First-principles data

| formula | symmetry | case | functional | electronic DOS in a window of about ±0.2 eV centered on the Fermi energy [states/eV per atom] |
|---|---|---|---|---|
| tetragonal YGe$_2$ | I4$_1$/amd, #141 | cell parameters taken from YSi$_2$ | GAM | 0.360 |